formula & symmetry & case & experimental value & functional & remark & result \\
\hline
GaB$_{4}$P$_{5}$ & #44 & neutral phosphorus monovacancy ($\mathrm{V_{P}}$) (next to 2 B and 2 Ga), periodic cell with 30 atoms & - & DFT-HSE06 & - & calculated widest gap near the Fermi level 0.676 eV; calculated gap between filled and empty levels 0.000 eV; net spin moment of the cell 1 μB; largest spin moment on one atom 0.177 μB \\
Cd3ZnSTe2Se & Pm & - & - & DFT-r2SCAN & - & longitudinal speed of sound in a polycrystal 3.575 km/s; transverse speed of sound in a polycrystal 1.751 km/s; elastic Debye temperature 190.1 K \\
Au5Cu & P4/mmm & (110) surface, 6.1 Å film & - & DFT-PBEsol & doubtful & density of states within about 0.2 eV of the Fermi level 0.369 states/eV per atom \\
Ca2Nb2O7 & Fd-3m & Ru substituting for Ca, 1 in 8 & - & DFT-PBEsol & - & substitution energy 8.1 eV \\
Hf$_{2}$ZrInC & #123 & - & - & r²SCAN+rVV10 & - & density of states within about 0.4 eV of the Fermi level 0.497 states/eV per atom \\
Zn$_{4}$S$_{3}$Se & #8 & neutral sulfur monovacancy ($\mathrm{V_{S}}$) (site 5 of 6), 32-atom cell, μ$_{i}$ = μ$_{i}$(pure element) & - & PET-OMAD-S+D3(BJ) (machine-learned potential) & - & defect formation energy 4.0 eV \\
Mg$_{2}$LaPt & #63 & lithium substituting for magnesium ($\mathrm{Li_{Mg}}$), 1-in-12 replacement & - & DFT-HSE06 & - & density of states within about 0.4 eV of the Fermi level 0.469 states/eV per atom \\
InAlPSb & P21/m & neutral In-on-Al antisite, 32-atom cell & - & DFT (LDA) & - & density of states within about 0.4 eV of the Fermi level 0.333 states/eV per atom \\
ZrTi$_{4}$Co & #123 & hafnium substituting for zirconium ($\mathrm{Hf_{Zr}}$), 1-in-4 replacement & - & DFT-r2SCAN & doubtful & substitution energy 0.1 eV \\
CoNi & #12 & - & Co0.5Ni0.5 (alloy, Fm-3m): saturation moment per atom = 1.14 μB & vdW-DF-cx & - & net moment 1.1 μB per atom \\
Ru$_{2}$Te$_{3}$ & #148 & - & - & DFT-PBEsol & - & bulk modulus 85 GPa \\
Rh5Ge2Si & Pbam & (100) surface, 10.7 Å film & - & r²SCAN+D3(BJ) & - & work function 4.5 eV \\